HSE06 gives InAl4As3Sb2(010) surface (space group Imm2, #44) (4.2 Å slab) an electron affinity of 3.44 eV.
HSE06 gives MgTlO6I(11-20) surface (space group P312, #149) (7.8 Å slab) an electron affinity of 6.54 eV.
HSE06 gives the (100) surface of Ga4Al2AsSb5 (space group C2) (6.4 Å film) an electron affinity of 4.56 eV.
N12-SX gives CdHg2S2Se(010) surface (space group Cmc2_1, #36) (10.9 Å slab) an electron affinity of 4.40 eV.
HSE03 predicts that wurtzite-stannite Ag2ZnGeS4(110) surface (10.2 Å slab) has an electron affinity of 3.73 eV.
rev-vdW-DF2 predicts that the (100) surface of CsLiI2 (space group P4/nmm) (11.0 Å film) has an electron affinity of 2.07 eV.
PBEsol gives Y4AlCl5(010) surface (space group C2/m, #12) (3.7 Å slab) an electron affinity of 3.00 eV.
r2SCAN predicts that CuAlSe2(11-20) surface (space group R3m, #160) (5.9 Å slab) has an electron affinity of 4.92 eV.
LAK predicts that CdAlAsSe(11-20) surface (space group R3m, #160) (4.1 Å slab) has an electron affinity of 3.35 eV.
LAK gives SrMg2H6(11-20) surface (space group P-31m, #162) (10.2 Å slab) (remark: doubtful: the cells may differ in a second way, such as a distortion that only some of them made, so their differences needn't come from the stated change) an electron affinity of 2.19 eV.
HSE06 gives Ga2PSb(110) surface (space group I-42d, #122) (12.3 Å slab) an electron affinity of 3.87 eV.
rev-vdW-DF2 gives a (001) thin film of CaTiF6 (ca. 8 Å thick, outermost fluorine exchanged for bromine) an electron affinity of 4.91 eV.
PBEsol gives KNaGdTaO5(100) surface (space group P4/nmm, #129) (8.5 Å slab) an electron affinity of 1.20 eV.
HISS gives the (11-20) surface of wurtsalt ZnZrN2 (space group P3m1) (9.8 Å film) an electron affinity of 1.42 eV.
HSE06 predicts that IrIn2BiO8(010) surface (space group Cmmm, #65) (10.4 Å slab) (remark: not the ground state) has an electron affinity of 6.13 eV.
HSE06 predicts that YSc2InN4(110) surface (space group Imma, #74) (11.5 Å slab) has an electron affinity of 1.98 eV.
HSE06 predicts that LiFeO3(100) surface (space group Pnna, #52) (4.8 Å slab) (remark: not the ground state) has an electron affinity of 6.26 eV.
HSE06 gives the (010) surface of CdZnSeTe (space group Cc) (4.3 Å film) an electron affinity of 3.14 eV.
r2SCAN gives Cs5CuBi2(11-20) surface (space group R-3m, #166) (12.9 Å slab) an electron affinity of 1.55 eV.
HISS gives a neutral Lu vacancy in a sheet of LuScS2Br2 (36-atom cell) (remark: doubtful) an electron affinity of 7.44 eV.
LDA gives substitutional Sc on the Ca site (Sc_Ca) in a sheet of CaS2O6 (substitution level 1/4) an electron affinity of 2.68 eV.
r2SCAN predicts that GaAlB2P4(010) surface (space group Cm, #8) (7.0 Å slab) has an electron affinity of 4.71 eV.
PBEsol predicts that SrPb2F6(001) surface (space group Immm, #71) (12.4 Å slab) has an electron affinity of 2.13 eV.
HISS gives KAg2VO4(100) surface (space group I-42m, #121) (14.5 Å slab) an electron affinity of 3.30 eV.
HLE17 gives a (101) thin film of CdO (ca. 10 Å thick, outermost cadmium exchanged for mercury) an electron affinity of 5.42 eV.
N12-SX gives Rb2CdZn2O4(110) surface (space group C2/m, #12) (13.1 Å slab) an electron affinity of 1.60 eV.
HSE06 gives a 2D sheet of SnS (space group Cmc2_1, #36) (2 ML) an electron affinity of 3.04 eV. As measured, SnS (Pnma) has an electron affinity of 3.65 eV (single crystal, 300 K, XPS and IPES).
r²SCAN-L predicts that a 2D sheet of ZrSn4S2Se8 (space group Cm, #8) (number of layers: 1) has an electron affinity of 5.50 eV.
vdW-DF3-opt2 gives GaAl4As5(100) surface (space group I-4m2, #119) (8.0 Å slab) an electron affinity of 4.32 eV.
PBEsol gives Tl5Cl3Br2(010) surface (space group C2/m, #12) (6.6 Å slab) an electron affinity of 2.86 eV.
PBEsol predicts that a neutral Mn antisite on the Ca site (Mn_Ca) in a sheet of Ca2MnI6 (calculated in a cell of 36 atoms) has an electron affinity of 4.11 eV.
HSE06@PBE gives a 2D sheet of WMoSSe3 (space group Pm, #6) (2 ML) (remark: doubtful) an electron affinity of 3.97 eV.